## tetragonal Mg5Pt3 (space group I4/mcm, No. 140)
r²SCAN results
electronic density of states near the Fermi level (within about 0.4 eV): 0.349 states/eV per atom

## monoclinic AcLaTl2Te3Se (space group Pm, No. 6)
PBEsol results
vL (polycrystal): 2.724 km/s
S-wave velocity of the polycrystalline material: 1.537 km/s
θD^el: 154.1 K

## monoclinic La2AgSi (space group P2_1/m, No. 11), (010) slab, 8.8-Å-thick slab
mBEEF results
remark: doubtful: it includes the strain energy of another functional's geometry
E_surf: 0.83 J/m^2

## tetragonal Sr2HfSnO6 (space group I4/m, No. 87), In_Sn, substitution level 1/4
mBJ results
theoretical widest DOS gap near the Fermi level EF: 5.221 eV
theoretical highest occupied to lowest unoccupied eigenvalue gap: 0.000 eV